First-principles data

When wurtzite AlN with B on 25% of the cation sites, with the dopants filling whole columns along c (stress-free, Al36B12N48 cell, uniform polarization reversal through the layered hexagonal structure) is calculated with r2SCAN+rVV10 (remark: this method missed its lab check; real films switch at far lower fields), the intrinsic coercive field from the path's steepest slope (forward) is 40.1 MV/cm and the intrinsic coercive field from the path's steepest slope (backward) is 40.1 MV/cm.

When hcp-Ru STGB (112̄2)[11̄00] with Zn solute (A = 0.95 nm² per solute) is calculated with PBEsol (remark: only its sign in r2SCAN was checked against measurements), the Rice-Wang change in the work of separation per solute atom (negative if embrittling) (solute at its most stable site on either fracture surface) is -1.32 eV.